First-principles data

orthorhombic BeCaO2 [#19]; HSE06; volume 10 Å³ per atom
tetragonal ScAu7Sr20O32 [#121]; r2SCANh; calculated band gap with spin-orbit coupling 2.79 eV; density 6.80 g/cm³; energy above competing phases 33 meV/atom
monoclinic BiSbTe3 [#10], point defect Be_i; a hydrogen-like model (on r2SCAN+rVV10's band mass) (remark: a hydrogen-like estimate); defect's donor level, below the conduction-band bottom 0.00 eV; defect's deepest level, from the nearer band edge 0.00 eV
tetragonal InAu2Ho2 [#127], (201) surface plane; the study of adsorption in HSE06 (starting from r2SCAN's structures); adsorption energy of H by HSE06 -0.58 eV; adsorption energy of N by HSE06 -0.75 eV; adsorption energy of H less that of N by HSE06 0.175 eV
GaAl3O6 [P-1]; r²SCAN; volume 10 Å³ per atom
monoclinic PdTe5 [#10], (001) surface plane; r²SCAN; surface energy 0.1 J/m²
β-cadmium diphosphide, point defect In_P; the study of a defect (r2SCAN, against HSE06's band edges); defect's formation energy in mid-gap, under the growth that favours it 1.85 eV; defect's formation energy in mid-gap on its cheapest site, under the growth that favours it 1.85 eV
orthorhombic Dy2SbSe [#59]; r²SCAN; bulk modulus 74 GPa